With RPBE//r2SCAN+rVV10, we obtain for the reaction N-H* + MoO2Cl2 → N-MoO2Cl* + HCl (first ligand exchange) on Si(100)-(2×1) with one NH<sub>2</sub> and one H per dimer, all NH<sub>2</sub> on the same side of the dimer row (in-plane supercell area 1.18 nm²) (remark: not checked against measurements) a binding energy before reaction (negative if bound) of 0.06 eV, a reaction energy ΔE, separated reactants → separated products of 0.59 eV, an E<sub>rxn</sub> with the gaseous product still adsorbed, relative to the separated reactants of 0.26 eV and an E<sub>des</sub> (product) of 0.32 eV.
With ωB97M-V//r2SCAN+rVV10, we obtain for the reaction O-H* + Hf(OiPr)4 → O-Hf(OiPr)3* + iPrOH (first ligand exchange) on low-cristobalite SiO<sub>2</sub>(101) with 4.9 single silanol groups per square nanometre (in-plane supercell area 1.63 nm²) (remark: not checked against measurements) a binding energy before reaction (negative if bound) of -1.70 eV, a reaction energy ΔE, separated reactants → separated products of -1.44 eV, an E<sub>rxn</sub> with the gaseous product still adsorbed, relative to the separated reactants of -2.39 eV and an E<sub>des</sub> (product) of 0.95 eV.